Calculations on EtOH adsorbed on GaN(0001), with NH2 on three in four of the top Ga atoms and NH3 on the rest (molecular adsorption, coverage 0.95 nm⁻²) with r2SCAN+rVV10 (remark: the slab has an unscreened polarization field) yield a q_ads (Bader, net) of -0.05 e and a vacuum level shift ΔE_vac due to adsorption of 0.18 eV.
Calculations on an O atom (neighbours Ga at 1.82 Å (which has 3 O), Zn at 2.01 Å (4 O), In at 2.06 Å (6 O); 2.92 Å from the defect) at an O vacancy (charge +1; the missing O was bonded to 1 Ga and 2 Zn; nearest metals Ga at 1.8 Å, Zn at 2.0 Å, Zn at 2.2 Å, Zn at 3.0 Å and Ga at 3.6 Å) in amorphous InGaZnO4 of low density (5.24 g/cm³) with LAK on r2SCAN geometries (remark: a learned potential made the glass; this form is never the stable one in HSE06) yield a spin-up minus spin-down s-electron count in the atomic PAW sphere of 0.007 electrons and a p-projected spin density integrated over the atomic PAW sphere of 0.098 electrons.
With r2SCAN meta-GGA, we obtain for an O atom (bonded to 3 Ga; 2.47 Å from the defect) at an O vacancy (charge 0; the missing O was bonded to 3 Ga; nearest metals Ga at 1.6 Å, Ga at 1.6 Å, Ga at 3.0 Å, Ga at 3.1 Å and Ga at 3.8 Å) in amorphous Ga2O3 (remark: not checked against measurements; a learned potential made the glass; with the core hole its sign may differ) an O 1s BE shift (initial state only) vs. mean O BE of the defect-free film of 0.04 eV and an O 1s BE shift (initial state only, same atom, defective minus pristine) of 0.01 eV.
With HSE06 on r2SCAN geometries, we obtain for an O atom (bonded to 4 In; 3.00 Å from the defect) at interstitial H (charge -1; as H on metal; nearest metals In at 1.8 Å, In at 1.9 Å, In at 2.8 Å, In at 2.9 Å and In at 3.5 Å) in amorphous form of In2O3 (remark: such values missed their lab check; a learned potential made the glass; usually not the lowest form at this charge) a ¹⁷O quadrupolar coupling constant C_Q of -2.88 MHz.
Calculations on HfNiGa (P-62m) (crystal structure from r2SCAN) with PBEsol + Boltzmann transport with a constant mean free path (remark: the same calculation in r2SCAN missed its lab check; may not be converged; so anisotropic that a polycrystal's value can lie far from the mean; numerically unsure, as it hardly conducts in one direction) yield an initial slope dρ_H/dB of the ordinary Hall resistivity for B ∥ a at 295 K (negative if electron-like) of 0.568 ×10⁻¹⁰ m³/C, a low-field ordinary RH (295 K, H ∥ c) of 47.1 ×10⁻¹⁰ m³/C and an ordinary RH at 295 K (low-field limit, directional average, negative if electron-like) of 16.1 ×10⁻¹⁰ m³/C.
With r2SCAN+rVV10//rev-vdW-DF2, we obtain for the reaction cyclo[C(CH3)(Si)CHCHCHCH]* → (MeCp)* + Si* on Si-terminated PtSi(011) (axes b < a < c) (remark: the same calculation in rev-vdW-DF2 missed its lab check) an ETS − EIS, with the adsorbed reactant as initial state of 0.96 eV.
When Ni2Si (Pnma) is measured, the work function is 4.94 eV. Calculations on the Ni2Si (102) surface (Pnma) (outer planes as cut: Ni2/Ni2/Ni/Ni at depths of 0.0/0.3/0.8/1.2 Å, axes: 5.0 × 3.7 × 7.0 Å) with RPBE//rev-vdW-DF2 (remark: not checked against measurements) yield a vacuum work function of 4.62 eV.
With r2SCAN+rVV10, we obtain for a free-standing (111) film of 5 cation layers cut from polar orthorhombic (Pca21) ZrO2 (polar axis c, with 1 × (F⁻ added on the positive face and O replaced by F on the negative face) per 46 Å² cell) (remark: the same calculation in HSE06 missed its lab check; the k-mesh can miss a band edge) an ionisation energy I from bulk Ev at the surface with positive bound charge of 7.54 eV and a bulk-referenced ionization potential of the negatively polarized surface of 7.19 eV.
Calculations on one N2 molecule in reduced-density amorphous SiO2 (saddle-point configuration at one amorphous cell's bottleneck, nearest atom 2.89 Å from the bottleneck center in the gas-free matrix, minimum penetrant–matrix distance N–O 2.94 Å) with r2SCAN+rVV10 (remark: the glass is a bond-switching model; the top is approximate, as no saddle converged) yield an ω_harm of the guest (highest mode, fixed host) of 2500 1/cm, an ω_harm of the guest (2nd highest mode, fixed host) of 140 1/cm, a harmonic vibrational frequency of the guest's 3rd highest mode with the glass atoms frozen of 120 1/cm, a 4th highest harmonic vibrational wavenumber of the guest in the rigid glass of 90 1/cm and a 5th highest harmonic vibrational wavenumber of the guest in the rigid glass of 80 1/cm.
With r2SCAN + harmonic transition-state theory, we obtain for F(i) diffusion in Ru (P63/mmc) (along the fastest direction [001], p(F2) = 1 bar, assuming a dilute solution and no compound formation) (remark: not checked against measurements; reaching this path from the most stable site may cost more) a common logarithm of the permeability coefficient in atoms per metre per second at 100 °C of -32.6, a common logarithm of the permeability coefficient in atoms per metre per second at 400 °C of -10.2 and a common logarithm of the permeability coefficient in atoms per metre per second at 800 °C of 0.3.
Calculations on the Al–S complex (Al(Si)–S(Si)) in diamond cubic Si (charge +1, atom: Si with 3 Si at 2.35 to 2.37 Å and 1 S at 2.39 Å, 2.4 Å from the defect) with r2SCAN ΔSCF (remark: such values missed their lab check; one k-point can split like atoms by about 0.3 eV; the frozen core may make Si's shifts 10 to 20% too large) yield an initial-state Si 2p binding-energy shift with respect to the pristine crystal of 1.35 eV.
With HSE06 on r2SCAN geometries, we obtain for an O atom (bonded to 3 In and 1 Ga; 2.81 Å from the defect) at an O vacancy holding one H (charge -1; as H on metal; the missing O was bonded to 2 In and 2 Zn; nearest metals Zn at 1.5 Å, In at 2.1 Å, In at 2.2 Å, Zn at 2.4 Å and In at 3.4 Å) in amorphous 2:1:1 indium-gallium-zinc oxide (remark: such values missed their lab check; a learned potential made the glass; it may ionize in a larger cell; metals trap two of the electrons, and in HSE06 such forms are almost never as stable as charge +1) a ¹⁷O quadrupolar coupling constant C_Q of -3.80 MHz.
With PBEsol ΔSCF on r2SCAN+rVV10 geometries, we obtain for a C atom (bonded to 3 H and Ga; one of 3 alike) of intact adsorbed GaMe3 on TiN(111) slab capped by a complete O plane in place of the next N plane, with one O–H bond per three capping O atoms (1.08 nm⁻² coverage) (remark: its lab check passed, but had no case like this; an idealized termination; the hole is probably overscreened in this small cell) a C 1s core-level binding energy relative to EF (calibrated against one experimental peak) of 284.09 eV.
Calculations on dissociative electron attachment to gas-phase HfOCl2 yielding O⁻ and HfCl2 with B2GP-PLYP-D3(BJ)//ωB97X-D3(BJ) (remark: not checked against measurements; spin-contaminated) yield an Eth (thermochemical, 0 K) of 5.98 eV.
With r2SCAN+rVV10 on r2SCAN geometries, we obtain for a single interstitial Cu atom in a-SiO2 (q = +1, cell-to-cell mean) (remark: the same calculation in r2SCAN missed its lab check; a learned potential made the glass) a diffusion barrier for 10 Å of travel starting at the global-minimum site of 0.75 eV.
With detailed balance with unit sticking on r2SCAN+rVV10//rev-vdW-DF2, we obtain for Al/Ir-terminated IrAl(110) with adsorbed HN(CH3)2 (remark: the same calculation in rev-vdW-DF2 missed its lab check on binding energies) a log10 k_des (s⁻¹) at 200 °C of 4.1, a log10 k_des (s⁻¹) at 300 °C of 6.2 and a log10 k_des (s⁻¹) at 400 °C of 7.7.
Calculations on an O atom (neighbours In at 2.10 Å (which has 5 O), In at 2.10 Å (5 O), In at 2.19 Å (5 O), In at 2.60 Å (6 O)) in amorphous 5:1:6 indium-gallium-zinc oxide (sample 1, generated by quenching, no defect introduced, smeared by 1 eV, energy axis anchored to the peak position measured for ZnO) with r2SCAN with a full core hole (remark: not checked against measurements; a learned potential made the glass) yield an absolute height of the 1st of 4 peaks in the oxygen K-edge absorption spectrum of 1.15 Mb, an O K-edge absorption cross section at the 2nd of 4 peaks of 0.82 Mb, an O K-edge XANES peak cross-section (peak 3 of 4) of 0.82 Mb and an O K-edge absorption cross section at the 4th of 4 peaks of 0.48 Mb.
With harmonic transition-state theory on r2SCAN+rVV10//rev-vdW-DF2, we obtain for the reaction AlCl3* + ScBr3* → AlBrCl3* + ScBr2* on Al/Sc-terminated Al3Sc(111) (remark: the same calculation in rev-vdW-DF2 missed its lab check on barriers; only an estimate, as no saddle converged; further bonds break past the saddle) a log10 of the forward reaction rate per site in s⁻¹ at unit coverages and 200 °C of -2.0, a log10 of the forward reaction rate per site in s⁻¹ at unit coverages and 300 °C of 0.7 and a log10 of the forward reaction rate per site in s⁻¹ at unit coverages and 400 °C of 2.6.
With binary-encounter-Bethe (BEB) theory on Hartree-Fock orbitals with an ωB97M-V threshold, we obtain for gaseous Zn(OEt) (name: ethoxozinc) (remark: not checked against measurements) a rate coefficient for ionization by electron impact (Maxwell–Boltzmann distribution, k_BT_e = 2 eV) of 3.4e-16 m³/s, a rate coefficient for ionization by electron impact (Maxwell–Boltzmann distribution, k_BT_e = 3 eV) of 2.3e-15 m³/s, a rate coefficient for ionization by electron impact (Maxwell–Boltzmann distribution, k_BT_e = 5 eV) of 1.3e-14 m³/s and a rate coefficient for ionization by electron impact (Maxwell–Boltzmann distribution, k_BT_e = 10 eV) of 6.6e-14 m³/s.
Calculations on the band of the N-H stretch of weakly hydrogen-bonded NH bonded to two Si (one mode per cell) at the reacting site before the step N-H* + SiH3(NiPr2) → N-SiH3* + HNiPr2 on β-Si3N4(0001) with 6.0 NH2/nm² and 6.0 NH/nm² (in-plane cell area of 1.5 nm²) with DFT (PBEsol) yield an average length of the stretching bonds of 1.040 Å.
Calculations on the conversion of [TaO(OH)3(H2O)2] to [Ta(CHO2)(OH)4(H2O)] in water with uptake of CH2O2 and release of H2O (ligand, in any protonation state: formate) with ωB97M-V/SMD//B3LYP-D4 with 12 explicit outer waters plus a DLPNO-CCSD(T) correction found without them (remark: not checked against measurements, and ωB97M-V/SMD's mean absolute error on binding constants is 1.8 log units) yield a base-10 logarithm of the equilibrium constant at 25 °C of -1.3.
With PBE0-D3(BJ)/SMD//B3LYP-D4, we obtain for HF2⁻-mediated Si–N bond breaking in the Si(NHSiH3)2(NH2)-NHSiH3 cluster model of silicon nitride in water (associative attack at 1 molar etchant, with 3 more water molecules included explicitly) (remark: this method missed its lab check; probably overstates the barrier, as another protonated group would leave first; ωB97M-V's Si-N barriers are far below those from measured etch rates) an overall free-energy barrier ΔG‡ (25 °C, largest climb from the reactants or any earlier minimum) of 68.6 kJ mol⁻¹ and a log10 of the pseudo-first-order Eyring rate constant per bond in s⁻¹ at 25 °C and 1 mol/L etchant of 0.8.
Calculations on the exchange reaction In(CH3)3(g) + SiH2Cl2(g) → InH(CH3)2(g) + SiHCl2CH3(g) with ωB97X-D3(BJ) yield a d(In–H) of the new bond in the first product of 1.74 Å, a Mayer bond order (MBO) of the newly formed In–H bond in the first product of 0.93, a Hirshfeld partial charge on the In atom of the first product of 0.55 e, a d(Si–C) of the new bond in the second product of 1.85 Å, a Si–C Mayer bond order in the second product (new bond) of 1.15 and a Hirshfeld charge on Si in the second product of 0.36 e.
Calculations on wurtzite AlN co-doped with B (8.33% of cation sites) and Y (8.33% of cation sites) (zero stress, one Al40B4Y4N48 special quasirandom structure (SQS), single-domain) with r2SCAN+rVV10 yield an e33 (clamped-ion) of -0.47 C/m2, an internal-strain contribution to the piezoelectric constant e33 of 2.18 C/m2 and a clamped-ion elastic modulus C33 of 454 GPa.